When chlorine-doped SnO2 (space group P42/mnm) with 2.08% of the oxygen substituted (1.1×10²¹ dopant atoms/cm³) (periodically repeated neutral impurities of C_2v symmetry, r2SCAN lattice of the pure host, spin-orbit coupling not included) is calculated with r2SCAN (remark: not checked against measurements; another form is close in energy, and other methods may prefer it), the Fermi energy E_F above the conduction-band minimum (CBM) is 1.286 eV.
When Ge-site P-doped Si3Ge (P-4m2, P/(P+Ge) = 3.12%, N_P = 3.8×10²⁰ cm⁻³) (ordered alloy, periodic dopants in charge state q = 0, undoped lattice parameters from r2SCAN, w/o SOC) is calculated with LAK on r2SCAN geometries (remark: not checked against measurements), the Fermi energy referenced to the CBM (RBA, dopant-free host, same electron density) is 0.268 eV and the rigid-band density of states at the Fermi level of the undoped host at the same electron concentration is 3.2e+21 per eV per cm³.
We ran TASK on r2SCAN geometries on P6_3mc GaN with a substitutional Te_N concentration of 9.2×10²⁰ cm⁻³ (2.08% of N sites) (periodic dopants in charge state q = 0, undoped lattice parameters from r2SCAN, w/o SOC) (remark: not checked against measurements) and found that its Fermi level referenced to the CBM in the charged, jellium-compensated undoped cell with as many conduction electrons is 1.161 eV.
We ran r2SCAN on Sb-doped 3C-SiC (F-43m, 4.5×10²⁰ cm⁻³, 0.926% of Si sites substituted) (periodic dopants in charge state q = 0, undoped lattice parameters from r2SCAN, w/o SOC) (remark: not checked against measurements) and found that its Fermi energy referenced to the CBM (RBA, dopant-free host, same electron density) is 0.305 eV and its rigid-band density of states at the Fermi level of the undoped host at the same electron concentration is 2.3e+21 per eV per cm³.
When antimony-doped SnO2 (space group P42/mnm) with 6.25% of the tin substituted (1.7×10²¹ dopant atoms/cm³) (periodic dopants in charge state q = 0, undoped lattice parameters from r2SCAN, w/o SOC) is calculated with TASK on r2SCAN geometries (remark: not checked against measurements), the Fermi energy referenced to the CBM (RBA, dopant-free host, same electron density) is 1.494 eV and the rigid-band density of states at the Fermi level of the undoped host at the same electron concentration is 2.3e+21 per eV per cm³.
When hafnium-doped R3m InGaZnO4 with a dopant concentration of 1.4×10²¹ cm⁻³ (11.1% of the gallium sites) (ordered uncharged dopants in a crystal with separate gallium and zinc layers, r2SCAN-optimized lattice of the undoped material, spin-orbit effects ignored) is calculated with HSE06 on r2SCAN geometries (remark: not checked against measurements), the Fermi level referenced to the CBM in the charged, jellium-compensated undoped cell with as many conduction electrons is 1.374 eV.
When Ti-doped In2O3 (Ia-3, 6.25% of In sites substituted, 1.9×10²¹ cm⁻³) (periodic supercell, dopant charge state q = 0, site next to 6 O, undoped r2SCAN cell parameters, site point group 2, SOC not included) is calculated with r2SCAN (remark: not checked against measurements; another form is close in energy, and other methods may prefer it), the Fermi energy E_F above the conduction-band minimum (CBM) is 1.467 eV.
When SnO2 (P42/mnm) with Sb on 2.08% of the Sn sites (5.7×10²⁰ cm⁻³) (periodic array of neutral dopants, at the undoped r2SCAN lattice, no spin-orbit coupling) is calculated with LAK on r2SCAN geometries (remark: not checked against measurements), the Fermi energy referenced to the CBM (RBA, dopant-free host, same electron density) is 0.861 eV and the rigid-band density of states at the Fermi level of the undoped host at the same electron concentration is 1.2e+21 per eV per cm³.
When β-Ga2O3 (C2/m) with Si on 2.5% of the Ga sites (9.5×10²⁰ cm⁻³) (periodic array of neutral dopants, site beside 4 O, at the undoped r2SCAN lattice, no spin-orbit coupling) is calculated with r2SCAN (remark: not checked against measurements), the Fermi energy E_F above the conduction-band minimum (CBM) is 1.034 eV.
When bulk GaAs (F-43m) in which 1.56% of the arsenic sites are occupied by selenium (impurity density 3.4×10²⁰ cm⁻³) (periodic dopants in charge state q = 0, undoped lattice parameters from r2SCAN, w/o SOC) is calculated with LAK on r2SCAN geometries (remark: not checked against measurements; the sampled k-points may miss some valleys), the Fermi level referenced to the CBM in the charged, jellium-compensated undoped cell with as many conduction electrons is 0.479 eV.
When Al-doped ZnO (P63mc, 2.78% of Zn sites substituted, 1.2×10²¹ cm⁻³) (periodic dopants in charge state q = 0, undoped lattice parameters from r2SCAN, w/o SOC) is calculated with LAK on r2SCAN geometries (remark: not checked against measurements), the Fermi energy referenced to the CBM (RBA, dopant-free host, same electron density) is 1.181 eV and the rigid-band density of states at the Fermi level of the undoped host at the same electron concentration is 2e+21 per eV per cm³.
When Fd-3m Si_(1−x)Bi_x with x = 0.781% (3.9×10²⁰ substitutional Bi atoms per cm³) (periodic dopants in charge state q = 0, undoped lattice parameters from r2SCAN, w/o SOC) is calculated with HSE06 on r2SCAN geometries (remark: not checked against measurements), the Fermi energy E_F above the conduction-band minimum (CBM) is 0.159 eV.
We ran LAK on r2SCAN geometries on Nb-doped ZnO (P63mc, 6.25% of Zn sites substituted, 2.6×10²¹ cm⁻³) (periodic dopants in charge state q = 0, undoped lattice parameters from r2SCAN, w/o SOC) (remark: not checked against measurements) and found that its Fermi level referenced to the CBM in the charged, jellium-compensated undoped cell with as many conduction electrons is 1.746 eV.
We ran HSE06 on r2SCAN geometries on germanium (space group Fd-3m) with a substitutional bismuth concentration of 1.4×10²¹ atoms/cm³ (3.12 at.%) (periodic arrangement of neutral dopant atoms, undoped bulk r2SCAN cell dimensions, without spin-orbit coupling, E_CBM evaluated at L) (remark: not checked against measurements) and found that its Fermi energy referenced to the CBM (RBA, dopant-free host, same electron density) is 0.520 eV and its rigid-band density of states at the Fermi level of the undoped host at the same electron concentration is 7.2e+21 per eV per cm³.
When Bi-doped 3C-SiC (F-43m, 4.5×10²⁰ cm⁻³, 0.926% of C sites substituted) (periodic dopants in charge state q = 0, undoped lattice parameters from r2SCAN, w/o SOC) is calculated with TASK on r2SCAN geometries (remark: not checked against measurements), the Fermi level referenced to the CBM in the charged, jellium-compensated undoped cell with as many conduction electrons is 0.325 eV.
When Ta-substituted R3m InGaZnO4 (In-site fraction 6.25%, dopant density 7.7×10²⁰ cm⁻³) (ordered uncharged dopants in a crystal with separate gallium and zinc layers, r2SCAN-optimized lattice of the undoped material, spin-orbit effects ignored) is calculated with LAK on r2SCAN geometries (remark: not checked against measurements; the Fermi level is uncertain), the Fermi energy E_F above the conduction-band minimum (CBM) is 1.344 eV.
We ran TASK on r2SCAN geometries on bulk InAs (F-43m) in which 3.12% of the arsenic sites are occupied by tellurium (impurity density 5.6×10²⁰ cm⁻³) (neutral dopant repeated periodically, cell clamped at the dopant-free r2SCAN+rVV10 lattice, SO coupling ignored) (remark: not checked against measurements; the sampled k-points may miss some valleys) and found that its Fermi level referenced to the CBM in the charged, jellium-compensated undoped cell with as many conduction electrons is 1.258 eV.
When heavily bismuth-doped 3C-SiC (F-43m, doping concentration 1.5×10²¹ cm⁻³, 3.12% C-site substitution) (periodic dopants in charge state q = 0, undoped lattice parameters from r2SCAN, w/o SOC) is calculated with TASK on r2SCAN geometries (remark: not checked against measurements), the Fermi energy referenced to the CBM (RBA, dopant-free host, same electron density) is 0.688 eV and the rigid-band density of states at the Fermi level of the undoped host at the same electron concentration is 3.7e+21 per eV per cm³.
When GaAs (F-43m) with Sn on 3.12% of the Ga sites (6.9×10²⁰ cm⁻³) (periodic array of neutral dopants, at the undoped r2SCAN lattice, no spin-orbit coupling) is calculated with TASK on r2SCAN geometries (remark: not checked against measurements; the sampled k-points may miss some valleys), the Fermi level referenced to the CBM in the charged, jellium-compensated undoped cell with as many conduction electrons is 0.654 eV.
We ran r2SCAN on P6_3mc ZnO with a substitutional Ti_Zn concentration of 8.8×10²⁰ cm⁻³ (2.08% of Zn sites) (periodic dopants in charge state q = 0, undoped lattice parameters from r2SCAN, w/o SOC) (remark: not checked against measurements; the Fermi level is uncertain) and found that its Fermi energy E_F above the conduction-band minimum (CBM) is 1.422 eV.
We ran r2SCAN on Fd-3m Si_(1−x)Bi_x with x = 0.463% (2.3×10²⁰ substitutional Bi atoms per cm³) (periodic dopants in charge state q = 0, undoped lattice parameters from r2SCAN, w/o SOC) (remark: not checked against measurements) and found that its Fermi energy referenced to the CBM (RBA, dopant-free host, same electron density) is 0.120 eV and its rigid-band density of states at the Fermi level of the undoped host at the same electron concentration is 3.1e+21 per eV per cm³.
We ran HSE06 on r2SCAN geometries on bulk InAs (F-43m) in which 3.7% of the arsenic sites are occupied by selenium (impurity density 6.6×10²⁰ cm⁻³) (neutral dopant repeated periodically, cell clamped at the dopant-free r2SCAN+rVV10 lattice, SO coupling ignored) (remark: not checked against measurements; the sampled k-points may miss some valleys) and found that its Fermi energy E_F above the conduction-band minimum (CBM) is 1.417 eV.
We ran r2SCAN on bulk GaAs (F-43m) in which 3.12% of the arsenic sites are occupied by sulfur (impurity density 6.9×10²⁰ cm⁻³) (periodic dopants in charge state q = 0, undoped lattice parameters from r2SCAN, w/o SOC) (remark: not checked against measurements; the sampled k-points may miss some valleys) and found that its Fermi level referenced to the CBM in the charged, jellium-compensated undoped cell with as many conduction electrons is 0.744 eV.
When niobium-doped R3m InGaZnO4 with a dopant concentration of 3.1×10²¹ cm⁻³ (25% of the indium sites) (crystal with Ga and Zn in separate layers, periodic array of neutral dopants, at the undoped r2SCAN lattice, site symmetry 3m, no spin-orbit coupling) is calculated with r2SCAN (remark: not checked against measurements; another form is close in energy, and other methods may prefer it; the band is ill-defined, so it's taken as rigid; dopant states pin the Fermi level, so the carrier count is an estimate), the Fermi energy E_F above the conduction-band minimum (CBM) is 1.300 eV.